## bimolecular gas-phase exchange Sn(CH₃)Cl + Al(CH₃)₃ → Sn(CH₃)₂ + Al(CH₃)₂Cl
collision-limit rate theory on r²SCAN-D4//ωB97X-D3(BJ) results
remark: not checked against measurements; no saddle was found, and the real rate may be far lower
log10 of an upper limit on the rate constant (cm³ molecule⁻¹ s⁻¹) at 100 °C in the high-pressure limit: -9.6
log10 of an upper limit on the rate constant (cm³ molecule⁻¹ s⁻¹) at 200 °C in the high-pressure limit: -9.5
log10 of an upper limit on the rate constant (cm³ molecule⁻¹ s⁻¹) at 300 °C in the high-pressure limit: -9.5
log10 of an upper limit on the rate constant (cm³ molecule⁻¹ s⁻¹) at 400 °C in the high-pressure limit: -9.5

## bare diamond(100) with an (2×1) reconstruction of symmetric dimers, surface C atom (bonded to 3 C, and to C of the adsorbate; 0.1 Å above the adsorbate-free surface's top heavy atom; one of 2 alike) beside reacted acetylacetone (enol) (split into C5H7O2 (on C) and H (on C)), coverage 0.99 per nm²
HSE06 ΔSCF on r²SCAN+rVV10 geometries results
remark: other products may be lower
C 1s BE (vs. E_vac of the adsorbate-free surface, one-point calibration to experiment): 290.64 eV
C 1s core-level shift with respect to the substrate line: -0.36 eV

## wurtzite GaN (P63mc), Cd on Ga's site next to a vacancy of N, in its lowest form at each charge
HSE06 hybrid DFT results
remark: not checked against measurements
relaxation volume ΔV_rel of the +2 charge state, Fermi energy at the valence band edge: 15.3 Å³
Ω_rel for q = +2 with EF at the conduction-band minimum: 27.5 Å³
slope of defect formation energy vs. (001) biaxial tensile strain, charge state +2, Fermi level at VBM: -330 meV/%
dE_f/dε for uniaxial stress ∥ [100] (ε > 0 in tension, q = +2, EF = E_VBM, min. over orientations): -145 meV/%
maximum strain derivative of the defect formation energy over orientations, uniaxial tension along [100], charge state +2, Fermi level at the VBM: -96 meV/%

## rutile GeO2 (P42/mnm), Co on Ge's site, charge 0, spin 1/2, about D2h symmetry, nucleus: O with 3 Ge at 1.88 to 1.91 Å, 3.92 Å from the atom with the most spin, mean of 8 alike
DD-PBE0 on HSE06 geometries results
isotropic part of the ¹⁷O hyperfine tensor: -0.42 MHz
anisotropic ¹⁷O hyperfine coupling constant b (A∥ = a + 2b): -0.41 MHz
e²qQ/h for ¹⁷O: 8.02 MHz
net unpaired spin inside the atomic Voronoi polyhedron: 0.001 electrons

## amorphous phase of Ta₃N₅, reaction Ta-N + H2S → Ta-SH + H-N of one molecule with one Ta-N bond, lowest found in a search over such bonds
PBE0-D3(BJ) on r²SCAN+rVV10 geometries results
remark: barely checked against measurements; a learned potential made the glass; probably about 0.2 eV too low, to judge by coupled cluster on molecules; the search is unsure in glasses with a metal; the molecule may have easier ways to react; the attacked bond doesn't fully break
transition-state energy relative to the gas-phase molecule and pristine glass: 1.51 eV

## regular Sn-Al bond with added 2 H near the interface of amorphous Al2O3 on SnO(001), 0.7 Å into the SnO from interface 1
HSE06+D3(BJ) results
remark: one site in one model; the passivant doesn't stay bonded at the defect; the defect moves or rebonds away from this site; not checked against measurements
binding energy relative to 2 free H atoms (positive if bound), Fermi level at the VBM of SnO: 5.50 eV
binding energy of 2 H atoms with respect to free atoms, positive for bound, Fermi level at the middle of the SnO band gap: 5.26 eV
energy gained on binding 2 isolated hydrogen atoms, Fermi level at the CBM of SnO: 5.01 eV

## clean Ir(111) surface, band of the skeletal bend at N bonded to two C and two Ir (mixed with the skeletal bend at Ir bonded to 9 Ir and N; the 3rd highest in wavenumber of 3 such; one mode per cell) at the reacting site before the step SiMe3* → SiMe2* + Me* (earlier: SiMe3(NMe2) dissociates at its bond to NMe2), 1.0 nm² cell
r²SCAN+rVV10 results
remark: such values missed their lab check in r2SCAN+rVV10
ω_harm: 330 1/cm
harmonic frequency of the deuterated isotopologue (D replacing H): 299 1/cm

## amorphous In-Ga-Zn oxide (In:Ga:Zn = 1:1:4), 20 O atoms (those within 4 Å of the defect) at an O vacancy with one H 3.8 Å away (charge -1; as H on metal; the missing O was bonded to 1 In, 1 Ga and 2 Zn; the metals nearest to the vacant site are Zn at 1.6 Å, In at 1.6 Å, Zn at 2.1 Å, Zn at 2.4 Å and Ga at 2.9 Å)
r2SCAN meta-GGA results
remark: not checked against measurements; a learned potential made the glass; it may ionize in a larger cell; metals trap two of the electrons, and in HSE06 such forms are almost never as stable as charge +1; without the cell's charged background, about 0.2 eV higher per unit of positive charge
mean initial-state O 1s core-level shift (CLS) in binding energy vs. the same atoms without the defect: -0.03 eV

## gas-phase dissociative ionization e⁻ + Sn(NMe2)3 → Sn(NMe2)2 + NMe2⁺ (rearranged) + 2 e⁻
B2GP-PLYP-D3(BJ)//ωB97X-D3(BJ) results
remark: not checked against measurements
thermodynamic threshold energy at 0 K: 6.51 eV

## W(110)-(2×1) with 0.5 ML of O in threefold hollow sites, C atom (in CH2O; bonded to H and O, and to W of the surface) of reacted HCOOH (split into CH2O (on W) and O (on W)), coverage 0.88 per nm²
r²SCAN ΔSCF on r²SCAN+rVV10 geometries results
remark: not checked against measurements; other products may be lower
work-function-corrected C 1s binding-energy shift (φ of the adsorbate-free surface added) relative to C coordinated by H and 2 O in the free HCOOH molecule: -6.36 eV
initial-state part of the C 1s shift (relative to C bonded to H and 2 O in gaseous HCOOH, after adding the adsorbate-free surface's work function): -1.12 eV
final-state (screening) part of the C 1s shift (relative to C bonded to H and 2 O in gaseous HCOOH, after adding the adsorbate-free surface's work function): -5.24 eV

## silicon-rich hydrogenated amorphous silicon nitride (SiN:H) with 13% H (modelled as Si52N56H16), reaction Si-N + HCl → Si-Cl + H-N of one molecule with one Si-N bond, at one 1.76 Å bond picked for a low transition state, with the attacked Si bonded to 3 N and 1 Si, and the leaving N to 3 Si at angles of 106° and 117° to the bond
r²SCAN+rVV10 results
remark: this method missed its lab check on reaction energies; the glass is a bond-switching model; the attacked bond doesn't fully break
Gibbs free energy of reaction at 25 °C with each gas at 1 bar: 0.22 eV
Gibbs free energy of reaction at 400 °C with each gas at 1 bar: 0.82 eV
Gibbs free energy of reaction at 900 °C with each gas at 1 bar: 1.58 eV

## α-aluminium oxide (R3̄c), C substituting for Al neighboring a vacant Al site, charge +2, spin 2, about C1 symmetry, nucleus: O with 3 Al at 1.87 to 1.94 Å, 9.35 Å from the atom with the most spin, mean of 2 alike
HSE06 hybrid DFT results
remark: the ground state is unsure
isotropic part of the ¹⁷O hyperfine tensor: -12.0 MHz
anisotropic ¹⁷O hyperfine coupling constant b (A∥ = a + 2b): -30.2 MHz
e²qQ/h for ¹⁷O: -13.1 MHz
quadrupolar asymmetry parameter ηQ: 0.20
net unpaired spin inside the atomic Voronoi polyhedron: 0.776 electrons
local s-channel spin population (PAW-sphere projection): 0.012 electrons

## β-gallia, As substituting for Ga, charge +1, spin 1/2, on the Ga site with 4 O at a mean 1.84 Å, about Cs symmetry, nucleus: O with 1 As at 1.80 Å and 2 Ga at 1.96 Å, 1.8 Å from the atom with the most spin
HSE06 hybrid DFT results
remark: this charge is never the stable one; the sign means little, as η is near 1
e²qQ/h for ¹⁷O: 6.16 MHz
quadrupolar asymmetry parameter ηQ: 0.95

## gaseous Mo(OEt), name: ethoxomolybdenum
G0W0@ωB97X-D3(BJ)//ωB97X-D3(BJ) results
remark: not checked against measurements
ionization energy of occupied level 7, counted from the highest, degenerate levels grouped: 10.6 eV
ionization energy of occupied level 8, counted from the highest, degenerate levels grouped: 13.1 eV
ionization energy of occupied level 9, counted from the highest, degenerate levels grouped: 13.3 eV
ionization energy of occupied level 10, counted from the highest, degenerate levels grouped: 14.0 eV
ionization energy of occupied level 11, counted from the highest, degenerate levels grouped: 15.2 eV
ionization energy of occupied level 12, counted from the highest, degenerate levels grouped: 15.8 eV

## α-cristobalite SiO₂(101) surface with 4.9 single silanol groups per nm², band of the Si-O stretch of OH bonded to Si (mixed with the motion of the slab's own bonds; bend of OH bonded to Si; 2 modes per cell) at the reacting site before the step O-SiMe3* + GaMe3 → O-GaMe2* + SiMe4 (earlier: SiMe3(NMe2) binds at O-H and loses NMe2 as HNMe2), 1.6 nm² cell
DFT (PBEsol) results
remark: such values missed their lab check in r2SCAN+rVV10
intensity-weighted band centre (harmonic): 954 1/cm

## InGaZnO4 (P2/m), N on O's site next to Sn on In's site, with its cations ordered, on the In site with 6 O neighbours at a mean 2.19 Å and the O site with 1 Ga + 3 In neighbours at a mean 2.15 Å, net spin 1 μB at charge +1 and 0 μB at charge 0
HSE06 hybrid DFT results
remark: the pair isn't bound at some charges
mass-weighted lattice relaxation ΔQ between the +1 and 0 charge states: 2.80 amu^½ Å
maximum atomic displacement between charge states +1 and 0: 0.15 Å

## amorphous InGaZnO_x (In/Ga/Zn molar ratio 3/1/1), O atom (neighbours Ga at 1.87 Å (which has 4 O), In at 2.18 Å (5 O), In at 2.26 Å (3 O), In at 2.34 Å (6 O); 2.45 Å from the defect) at an O vacancy (charge 0; the missing O was bonded to 2 In and 1 Ga; nearest metals In at 1.4 Å, Ga at 1.8 Å, In at 2.9 Å, In at 3.3 Å and Zn at 3.5 Å)
r²SCAN ΔSCF results
remark: not checked against measurements; a learned potential made the glass; includes a lasting rearrangement of the glass
ΔEB(O 1s) with respect to the pristine-film O average: 0.61 eV

## chd adsorbed on Mo(110) precovered with 1.1 PhMe per nm², 1.75 nm² cell, chd: 1,3-cyclohexadiene
r²SCAN+rVV10//rev-vdW-DF2 results
remark: the same calculation in rev-vdW-DF2 missed its lab check on clean surfaces
adsorbate binding energy (negative = attractive): -2.88 eV

## gaseous CCl2I2, name: dichlorodiiodomethane
binary-encounter-Bethe (BEB) theory on G0W0 levels//ωB97X-D3(BJ) results
remark: not checked against measurements
⟨σ_ion v⟩ for Maxwellian electrons at kT_e = 2 eV: 7.7e-16 m³/s
⟨σ_ion v⟩ for Maxwellian electrons at kT_e = 3 eV: 5.9e-15 m³/s
⟨σ_ion v⟩ for Maxwellian electrons at kT_e = 5 eV: 3.5e-14 m³/s
⟨σ_ion v⟩ for Maxwellian electrons at kT_e = 10 eV: 1.6e-13 m³/s

## hexagonal lanthanum(III) oxide (P3̄m1), Sb substituting for La, charge +1, spin 1/2, about C3v symmetry, nucleus: O with 5 La at 2.44 to 2.82 Å, 3.21 Å from the atom with the most spin, mean of 3 alike
r²SCAN on HSE06 geometries results
remark: this charge is never the stable one; in a test radical the isotropic part was over 25% off the all-electron value
isotropic part of the ¹⁷O hyperfine tensor: -9.73 MHz
anisotropic ¹⁷O hyperfine coupling constant b (A∥ = a + 2b): -4.85 MHz

## Hf₀.₅Zr₀.₅O₂/SiO₂/Si(001), Hf atom (bonded to 5 O at 1.91 to 2.18 Å; 3.5 Å from the defect's centre; 2.8 Å into the amorphous Hf0.5Zr0.5O2 from the SiO2/Hf0.5Zr0.5O2 interface nearest the channel's lower face) at interstitial H (charge +1; 1.0 Å into the amorphous Hf0.5Zr0.5O2 from the SiO2/Hf0.5Zr0.5O2 interface nearest the channel's lower face) in a stack
PBEsol ΔSCF on HSE06 geometries results
remark: atoms' shifts narrowly missed their lab check; one small model of the interface; a final state kept from drawing electrons into an empty level; the frozen core made Hf's shifts 21% too large in test molecules
Hf 4f BE shift (reference: mean peak position inside the amorphous Hf₀.₅Zr₀.₅O₂, defect absent): 0.18 eV
initial-state Hf 4f CLS vs. the mean line of the defect-free a-Hf₀.₅Zr₀.₅O₂ interior: 0.07 eV
core-hole relaxation contribution to the Hf 4f chemical shift vs. the defect-free a-Hf₀.₅Zr₀.₅O₂ interior average: 0.11 eV

## wurtzite ZnO(101̄0) with a hydroxylated surface: terminal OH 3.0 nm⁻², bridging OH 3.0 nm⁻², H₂O 3.0 nm⁻², reaction O-H* + InMe3 → O-InMe2* + CH4 (first ligand exchange), 1.34 nm² cell
r²SCAN+rVV10 results
remark: not checked against measurements; other bonds change too
binding energy before reaction (negative if bound): -1.07 eV

## V_O defect in amorphous Ga-Zn oxide, Ga/Zn = 5/1, 174-atom sample no. 7
HISS + transition-state theory with r²SCAN prefactors results
remark: a learned potential made the glass; not checked against measurements
log10 D (cm²/s) at 100 °C, EF at the CBM, with trapping in charge state 0: -40.0
log10 D (cm²/s) at 200 °C, EF at the CBM, with trapping in charge state 0: -31.7
log10 D (cm²/s) at 300 °C, EF at the CBM, with trapping in charge state 0: -26.3

## Al(iPr-amd)Cl adsorbed on Al-terminated NiAl(100), iPr-amd: N,N'-diisopropylacetamidinate
RPBE//rev-vdW-DF2 results
remark: the same calculation in rev-vdW-DF2 missed its lab check
E_f [Al(s)/CH₄(g)/NH₃(g)/HCl(g)/H₂(g) references]: 5.98 eV

## β-Si₃N₄(0001) surface with 6.0 NH₂ groups and 6.0 NH groups per nm², etch step (*N)2(*NH)Si(CH3) + HF(g) + H2O(g) → (*N)2SiF(CH3)···*NH2 + H2O(g) (HF adding across the Si-N back bond (to *NH), with H2O as the proton's relay), 1.50 nm² cell
r²SCAN+rVV10 results
remark: not checked against measurements; a proton is already shared or passed in the adsorbed state
energy change on co-adsorbing the two unreacted molecules (negative means bound): -1.45 eV

## bare rutile SnO2(110), ordered monolayer of the carboxylic acid C8H8O2 (R-COOH → RCOO* + H*, R = benzyl, H* on a surface anion), 4.66 molecules per nm², 2 per cell
r²SCAN+rVV10 on rev-vdW-DF2 geometries results
remark: this kind of calculation missed its lab check; sensitive to the slab's thickness; such changes were mostly too negative; not every molecule is bonded to the surface; protons moved, so the layer isn't quite the equation's product
coating-induced vacuum level shift without band bending: -1.96 eV

## uncharged aqueous species [As(C₂H₄NO₂)₂(OH)], seesaw, singlet, ligand bound by 2 amine N and 1 carboxyl O; ligand, in any protonation state: glycinate
ωB97M-V/SMD//B3LYP-D4 with no outer waters results
Wiberg bond index between As and the carboxyl O of the ligand: 0.61
Wiberg bond index between As and the amine N of the ligand: 0.43
As-OH bond order (Wiberg): 0.90

## amorphous In-Ga-O with In:Ga = 3:1, O atom (bonded to 3 In and 1 Ga; 3.17 Å from the defect) at an O vacancy (charge +2; the missing O was bonded to 3 In; nearest metals In at 2.5 Å, In at 2.6 Å, In at 2.9 Å, Ga at 3.1 Å and In at 3.2 Å)
r2SCAN meta-GGA results
remark: such values missed their lab check; a learned potential made the glass; includes a lasting rearrangement of the glass
C_Q(¹⁷O): 2.33 MHz
ηQ: 0.65

## beryllia (P6₃mc), (0001) cleavage, wurtzite structure, cut between atomic planes 1.65 Å apart, with Be outermost on one side and O on the other
r2SCAN meta-GGA results
remark: may depend on the slab's thickness
largest magnetic moment on any atom after complete rigid separation: 0.37 μ_B

## NH₂/OH/NH-terminated a-Si₂N₂O (1.7, 3.4 and 3.4 groups/nm², respectively), etch step (*NH)(*O)SiF2 + HF(g) + NH3(g) → (*NH)SiF3 + *OH + NH3(g) (HF breaking the Si-O back bond, with NH3 as the proton's relay; once the site has reacted with 1 HF), at the Si that starts bonded to F at 1.58, F at 1.60, O at 1.62 and N at 1.68 Å, whose 1.62 Å bond breaks, 1.18 nm² cell
RPBE//r²SCAN+rVV10 results
remark: not checked against measurements; a better way to the gas may need less; its edge-sharing tetrahedra may be unusually reactive; one patch of a glass that a learned potential made; one site of one small amorphous model; the surface is metastable, as it has a lower form
desorption energy of the gas-phase product: -0.38 eV

## borosilicate glass (4 B : 15 Si) with a single Ca interstitial, charge +2, mean over cells
HSE06 on r²SCAN geometries results
remark: not checked against measurements; the glass is a bond-switching model
energy barrier to migrate 10 Å from the most stable site: 1.15 eV

## amorphous InGaZnO_x (In/Ga/Zn molar ratio 4/1/1), In atom (with a share of the trapped electrons; neighbours O at 2.15, 2.20, 2.26, 2.37 and 2.51 Å; nearest metal Ga at 2.81 Å; 1.71 Å from the defect) at an O vacancy with one H 2.6 Å away (charge -1; as H on metal; the missing O was bonded to 3 In and 1 Zn; the metals nearest to the vacant site are Ga at 1.7 Å, In at 1.7 Å, In at 2.5 Å, In at 2.9 Å and Zn at 3.2 Å)
LAK on r²SCAN geometries results
remark: such values missed their lab check, which had only other elements; a learned potential made the glass; metals trap two of the electrons, and in HSE06 such forms are almost never as stable as charge +1
C_Q(¹¹⁵In): -205 MHz
ηQ: 0.28